DFT results

Within DFT-r2SCAN, SnGaAg5 (No. 15) is found to have a Sn 5s PDOS per atom integrated over occupied states of 1.6, an EF-referenced center of mass of the occupied Sn 5s partial DOS of -7.49 eV, a Sn 5p PDOS per atom integrated over occupied states of 3.1 and an EF-referenced center of mass of the occupied Sn 5p partial DOS of -3.28 eV.
Mn3NdBa4O12 (No. 166) was studied in DFT-HSE06 (remark: 4f moments left out), where its magnitude of the largest Mn magnetic moment within atomic spheres equals 2.58 μ_B.
Within DFT-HSE06, URbF5 (No. 14) is found to have a calculated bandgap energy of 3.46 eV.
Within DFT-r2SCAN, Cr2ZrS4 (C2/m) is found to have an elastic stiffness C11 of 136 GPa, an elastic stiffness C12 of 53.6 GPa, an elastic stiffness C13 of 50.2 GPa, an elastic stiffness C22 of 143 GPa, an elastic stiffness C23 of 33.0 GPa and an elastic stiffness C33 of 131 GPa.
Mg5NiPd2In2 (P4/mbm) was studied in DFT-r2SCAN, where its reflectance at 450 nm equals 70 %, its reflectance at 550 nm equals 76 %, its reflectance at 633 nm equals 77 % and its reflectance at 650 nm equals 76 %.
VCo2Te6 (No. 12) was studied in r²SCAN+rVV10, where its total DOS at the Fermi energy calculated with SOC equals 0.39 per eV per atom.
Within r²SCAN+rVV10, C10H14CdN8O2 (P-1) is found to have an energy spacing of the two uppermost valence bands of 0.04 eV.
Within DFT-r2SCAN, Pt3Rh2Y (No. 65) is found to have an interband part of Im ε(ω) at a photon energy of 0.5 eV of 102, an interband part of Im ε(ω) at a photon energy of 0.75 eV of 74, an interband part of Im ε(ω) at a photon energy of 1 eV of 67, an interband part of Im ε(ω) at a photon energy of 1.25 eV of 38, an interband part of Im ε(ω) at a photon energy of 1.5 eV of 32 and an interband part of Im ε(ω) at a photon energy of 2 eV of 21.
Within DFT-r2SCAN, Ir6YGe3Si (No. 187) is found to have a volume per atom of 15.4 A^3/atom.
Within DFT-r2SCAN, Sc6RhBi2 (P-62m) is found to have a dip position in the reflection spectrum of 550 nm and a R_min at the reflectivity dip of 37 %.
Within DFT-r2SCAN, Zn2Nb3N (No. 213) is found to have a density of states at the Fermi level of 0.20 per eV per atom.
Within DFT-r2SCAN, NbHfBi3O9 (No. 4) is found to have an elastic stiffness C11 of 162 GPa, an elastic stiffness C12 of 27.9 GPa, an elastic stiffness C13 of 48.8 GPa, an elastic stiffness C22 of 149 GPa, an elastic stiffness C23 of 33.9 GPa and an elastic stiffness C33 of 111 GPa.